{"formula": "Gd₂Ge₂O₇", "sg": "C2/m, #12", "case": "(110) facet, slab thickness = 16.6 Å", "xc": "SevenNet-0 (machine-learned potential)", "surface energy [J m⁻²]": 0.84}
{"formula": "Zn₂CdSe₃", "sg": "Cc, #9", "case": "(010) facet, slab thickness = 6.1 Å", "xc": "DFT (LDA)", "remark": "doubtful: it includes the strain energy of another functional's geometry", "surface energy [J m⁻²]": 0.50}
{"formula": "Au4Sn2Bi3", "sg": "C2/m", "case": "(100) surface, 11.8 Å film", "xc": "DFT-HSE06", "remark": "doubtful: it includes the strain energy of another functional's geometry", "surface energy [J m⁻²]": 0.26}
{"formula": "AlYN₂", "sg": "Pna2₁, #33", "case": "(010) facet, slab thickness = 14.0 Å", "xc": "PET-OMat-S (machine-learned potential)", "surface energy [J m⁻²]": 1.37}
{"formula": "Al₅CuIr₄", "sg": "P4/mmm, #123", "case": "(110) facet, slab thickness = 4.2 Å", "xc": "r²SCAN+SOC", "remark": "doubtful: it includes the strain energy of another functional's geometry", "surface energy [J m⁻²]": 2.09}
{"formula": "Al₄CuPdCa₂", "sg": "Amm2, #38", "case": "(010) facet, slab thickness = 8.3 Å", "xc": "r²SCAN+SOC", "remark": "doubtful: it includes the strain energy of another functional's geometry", "surface energy [J m⁻²]": 1.31}
{"formula": "IrZrP", "sg": "Pnma, #62", "case": "(100) facet, slab thickness = 6.5 Å", "xc": "optB88-vdW", "remark": "doubtful: it includes the strain energy of another functional's geometry", "surface energy [J m⁻²]": 2.73}
{"formula": "ZnSr₂O₃", "sg": "C2/c, #15", "case": "(001) facet, slab thickness = 5.9 Å", "xc": "rigid-ion Morse (force field)", "surface energy [J m⁻²]": 0.98}